First-principles data

When F_i in a-In-Ga-Zn-O (In:Ga:Zn = 5:1:3) (fluoride when the charge is -1, F bridging In, Zn and Zn at 2.17, 2.20 and 2.23 Å respectively, Fermi level at the CB minimum, chemical potential set by ½F2) is calculated with HISS (remark: a learned potential made the glass; not checked against measurements; one site in one model), the energy required to form the defect in charge state -1 is -3.35 eV.
When a freestanding 0.59 nm thick membrane with (001) surface orientation, made of tetragonal NbAs (I41md, #109) (asymmetric slab of 4 atomic layers, ordered O adlayer (8.3 atoms/nm²) on the Nb-terminated top surface, 300 K, transport along the higher-conductivity in-plane <100> direction) is calculated with r²SCAN (remark: not checked against measurements), the ballistic-limit G/W is 3.59 G₀/nm, the Sharvin conductance per unit area is 0.472 ×10¹⁵ S/m², the Sharvin conductance per unit area relative to the bulk value is 9.36 and the conductivity relative to bulk at the same constant relaxation time is 9.03.
We ran r2SCAN+rVV10 on the band of the O-H stretch of OH bonded to three Ru (one mode per cell) at the reacting site after the step H2O → OH* + H* (H2O dissociates at a bond to H) on clean (0001) surface of ruthenium (simulation cell of 1.0 nm²) (remark: not checked against measurements; the product may have lower forms) and found that its surface-normal component of the infrared intensity per cell is 44 km/mol.
We ran PBE0-D3(BJ)//ωB97X-D3(BJ) on the product complex of the gas-phase abstraction MoF5 + CH3 → MoF4 + CH3F (triplet) (remark: not checked against measurements) and found that its enthalpy relative to the separated reactants at 298 K is -121.8 kJ/mol.
When electron-induced dipolar dissociation (DD) of an isolated V(OH) molecule into V⁺ and [OH]⁻ is calculated with PBE0-D3(BJ)//ωB97X-D3(BJ) (remark: not checked against measurements), the 0 K thermochemical limit for the reaction is 9.50 eV.
When an H atom (neighbours Zn at 1.82 Å (which has 4 O), In at 1.84 Å (4 O); nearest O at 2.50 and 2.54 Å) at an O vacancy holding two H (charge 0; as two H on metals; the missing O was bonded to 2 In, 1 Ga and 1 Zn; nearest metals In at 2.1 Å, Zn at 2.2 Å, Ga at 2.3 Å, In at 2.6 Å and Zn at 3.0 Å) in amorphous InGaZnO4 is calculated with HSE06 on r2SCAN geometries (remark: such values missed their lab check, which had only other elements; a learned potential made the glass; the sign means little, as η is near 1), the quadrupolar coupling C_Q(²H) is 0.037 MHz and the asymmetry parameter of the nuclear quadrupole interaction is 0.92.
When C6H6 adsorbate on Mo3Si(110), Si-terminated is calculated with rev-vdW-DF2, the r_max(C–C), adsorbate-internal bonds is 1.40 Å.
When a Ga atom (bonded to 4 O; 3.66 Å from the defect) at interstitial H (charge -1; as H on metal; nearest metals Zn at 1.7 Å, Zn at 1.7 Å, Zn at 2.6 Å, Ga at 2.6 Å and Zn at 3.4 Å) in amorphous Ga-Zn oxide (Ga:Zn = 1:2) is calculated with r²SCAN (remark: such values missed their lab check; a learned potential made the glass; usually not the lowest form at this charge), the C_Q(⁷¹Ga) is 28.9 MHz and the asymmetry parameter of the nuclear quadrupole interaction is 0.41.
We ran r²SCAN on a Ga atom (neighbours O at 1.84, 1.85, 1.98 and 2.28 Å; H at 1.60 Å; nearest metal Ga at 3.03 Å; 1.6 Å from the defect) at an O vacancy holding one H (charge +1; as H on metal; the missing O was bonded to 3 Ga; nearest metals Ga at 1.8 Å, Ga at 2.0 Å, Ga at 2.2 Å, Ga at 3.1 Å and Zn at 3.1 Å) in amorphous In-Ga-Zn oxide (In:Ga:Zn = 1:4:1) (remark: not checked against measurements; a learned potential made the glass; without the cell's charged background, about 0.2 eV higher per unit of positive charge; with the core hole its sign may differ) and found that its initial-state ΔBE(Ga 1s) vs. the Ga mean in the defect-free film is 0.39 eV and its initial-state chemical shift of the Ga 1s XPS binding energy from the same atom's defect-free value is 0.18 eV.
When the reaction Ni(tmeda)* → Ni(CH3N(CH3)CH2CHN(CH3)CH3)* + H* on Ni-terminated δ-Ni2Si(100) (axes b < a < c) (tmeda: tetramethylethylenediamine) is calculated with RPBE//rev-vdW-DF2 (remark: this method puts whole depositions too far uphill), the ΔE of reaction with adsorbates at infinite separation is 0.41 eV.
When the reaction NH3* + F* → NH2* + HF* on Si-terminated NbSi2(10-12) is calculated with optB88-vdW//rev-vdW-DF2 (remark: not checked against measurements), the ΔE of reaction with adsorbates at infinite separation is 0.71 eV.
When an isolated pair of neutral Ni and Hf atoms (lowest electronic state found, relative to the separate atoms) is calculated with scalar-relativistic Hartree-Fock (remark: not checked against measurements), the energy relative to the separated atoms at R = 0.3 Å is 10956.9 eV, the energy relative to the separated atoms at R = 0.35 Å is 7226.9 eV, the energy relative to the separated atoms at R = 0.4 Å is 4857.0 eV, the energy relative to the separated atoms at R = 0.45 Å is 3371.3 eV, the energy relative to the separated atoms at R = 0.5 Å is 2407.6 eV and the energy relative to the separated atoms at R = 0.6 Å is 1290.1 eV.